Formula & Case & Theory & Remark & Result \\
\hline
an O vacancy with added N near the interface of amorphous SiO2 on amorphous InGaZnO4 & 1.3 Å into the amorphous InGaZnO4 from interface 1 & r2SCAN & one site in one model; the glass itself may hold the carrier; the passivant doesn't stay bonded at the defect; includes a wider rearrangement of the stack; an unsure charge correction; the same calculation in HSE06 missed its lab check & (+4/+3) charge transition level above the a-InGaZnO4 VBM 0.71 eV \\
W_Ga with added H near the a-Al2O3/a-InGaZnO4 interface & depth in a-InGaZnO4 = 0.5 Å, relative to interface 1 & TASK & one site in one model; the glass itself may hold the carrier; the passivant doesn't stay bonded at the defect; includes a wider rearrangement of the stack; the same calculation in HSE06 missed its lab check & (+4/+2) charge transition level above the a-InGaZnO4 VBM 1.99 eV \\